compound  symmetry  case  method  remark  result
corundum (aluminum oxide)  -  Rh-for-Al substitution, charge +2, spin 1, about C1 symmetry, nucleus: O with 4 Al at 1.85 to 2.02 Å, 3.48 Å from the atom with the most spin, mean of 2 alike  PBEsol on HSE06 geometries  -  ¹⁷O Fermi contact term -1.74 MHz; anisotropic part b of the ¹⁷O hyperfine interaction (A∥ = a_iso + 2b) -2.74 MHz; ¹⁷O quadrupolar coupling constant CQ 1.83 MHz; net spin within the atom's Voronoi cell 0.031 electrons
monoclinic hafnia  P2_1/c  defect pair of a Si-for-Hf substitution and a Zr-for-Hf substitution, charge -1, spin 1/2, about C1 symmetry, nucleus: O with 1 Si at 1.67 Å and 2 Hf at 2.10 to 2.18 Å, 1.67 Å from the atom with the most spin  r2SCAN on HSE06 geometries  in a test radical the isotropic part was over 25% off the all-electron value  ¹⁷O Fermi contact term -50.2 MHz; anisotropic part b of the ¹⁷O hyperfine interaction (A∥ = a_iso + 2b) -8.96 MHz
monoclinic zirconium dioxide  P2_1/c  Se-for-O substitution, charge +1, spin 1/2, on the O site with 3 Zr at a mean 2.09 Å, about C1 symmetry, nucleus: O with 3 Zr at 2.09 to 2.20 Å, 2.58 Å from the atom with the most spin  r2SCAN on HSE06 geometries  this charge is never the stable one; in a test radical the isotropic part was over 25% off the all-electron value  ¹⁷O Fermi contact term -14.1 MHz; anisotropic part b of the ¹⁷O hyperfine interaction (A∥ = a_iso + 2b) -8.05 MHz